We ran DFT-r2SCAN on CoNi3 (I4/mmm) and found that its bulk resistivity times mean free path along the axis where the product is largest is 6.88 ×10⁻¹⁶ Ω m² and its spin polarization of the current is 50 %.

When BaRh<sub>2</sub>Cu<sub>3</sub> (Cmcm) is calculated with DFT-r2SCAN, the bulk resistivity times mean free path along the axis where the product is largest is 94.1 ×10⁻¹⁶ Ω m².

We ran DFT-r2SCAN on CoP<sub>4</sub> (P2<sub>1</sub>/c) and found that its bulk resistivity times mean free path along the axis where the product is largest is 409 ×10⁻¹⁶ Ω m².

When Y2ZrZn3 (P-3m1) is calculated with DFT-r2SCAN, the bulk resistivity times mean free path along the axis where the product is largest is 26.6 ×10⁻¹⁶ Ω m².

When CaYGa<sub>2</sub> (Amm2) is calculated with DFT-r2SCAN, the bulk resistivity times mean free path along the axis where the product is largest is 115 ×10⁻¹⁶ Ω m².

We ran DFT-r2SCAN on MnPd<sub>2</sub>Ag (P4/mmm) and found that its bulk resistivity times mean free path along the axis where the product is largest is 19.2 ×10⁻¹⁶ Ω m².

When TiVN (P2<sub>1</sub>/c) is calculated with DFT-r2SCAN, the bulk resistivity times mean free path along the axis where the product is largest is 25.8 ×10⁻¹⁶ Ω m².

When Ti<sub>2</sub>WSn (P4/mmm) is calculated with DFT-r2SCAN, the bulk resistivity times mean free path along the axis where the product is largest is 18.1 ×10⁻¹⁶ Ω m².

We ran DFT-r2SCAN on La2Rh2Si (C2/c) and found that its bulk resistivity times mean free path along the axis where the product is largest is 31.1 ×10⁻¹⁶ Ω m².

When Y<sub>6</sub>GeSb<sub>2</sub>Se<sub>3</sub> (C2/m) is calculated with r2SCAN+rVV10, the bulk resistivity times mean free path along the axis where the product is largest is 26.3 ×10⁻¹⁶ Ω m².

When ZrZn2Ge (I4/mmm) is calculated with DFT-r2SCAN, the bulk resistivity times mean free path along the axis where the product is largest is 25.3 ×10⁻¹⁶ Ω m².

We ran DFT-r2SCAN on HfTi<sub>2</sub>GaC (P4/mmm) and found that its bulk resistivity times mean free path along the axis where the product is largest is 19.0 ×10⁻¹⁶ Ω m² and its spin polarization of the current is -42 %.

When MgAg<sub>8</sub>Au<sub>2</sub> (C2/m) is calculated with DFT-r2SCAN, the bulk resistivity times mean free path along the axis where the product is largest is 11.4 ×10⁻¹⁶ Ω m².

We ran DFT-r2SCAN on TiTaRhIr (I-4m2) and found that its bulk resistivity times mean free path along the axis where the product is largest is 9.57 ×10⁻¹⁶ Ω m².

We ran r2SCAN+rVV10 on La<sub>4</sub>Bi<sub>2</sub>TeSe (P2/m) and found that its bulk resistivity times mean free path along the axis where the product is largest is 30.0 ×10⁻¹⁶ Ω m².

When Ca7Ge6 (Pnma) is calculated with DFT-r2SCAN, the bulk resistivity times mean free path along the axis where the product is largest is 102 ×10⁻¹⁶ Ω m² and the spin polarization of the current is -22 %.

When Au<sub>2</sub>GaAl<sub>6</sub> (Immm) is calculated with DFT-r2SCAN, the bulk resistivity times mean free path along the axis where the product is largest is 23.6 ×10⁻¹⁶ Ω m².

When Ag<sub>5</sub>Cl<sub>2</sub>F<sub>5</sub> (P-1) is calculated with DFT-r2SCAN, the bulk resistivity times mean free path along the axis where the product is largest is 793 ×10⁻¹⁶ Ω m² and the spin polarization of the current is 21 %.

We ran DFT-r2SCAN on Zr<sub>2</sub>Bi (C2/m) and found that its bulk resistivity times mean free path along the axis where the product is largest is 38.8 ×10⁻¹⁶ Ω m².

When Rh5Ir3 (Pmm2) is calculated with DFT-r2SCAN, the bulk resistivity times mean free path along the axis where the product is largest is 4.91 ×10⁻¹⁶ Ω m².

We ran DFT-r2SCAN on LaPd2Au3 (Imm2) and found that its bulk resistivity times mean free path along the axis where the product is largest is 50.1 ×10⁻¹⁶ Ω m².

When YCu4Ge2 (P42/mnm) is calculated with DFT-r2SCAN, the bulk resistivity times mean free path along the axis where the product is largest is 23.3 ×10⁻¹⁶ Ω m².

We ran DFT-r2SCAN on Y3InO (P4/nmm) and found that its bulk resistivity times mean free path along the axis where the product is largest is 61.0 ×10⁻¹⁶ Ω m².

We ran DFT-r2SCAN on Ca<sub>3</sub>TaNb<sub>3</sub>N<sub>8</sub> (R-3m) and found that its bulk resistivity times mean free path along the axis where the product is largest is 31.0 ×10⁻¹⁶ Ω m².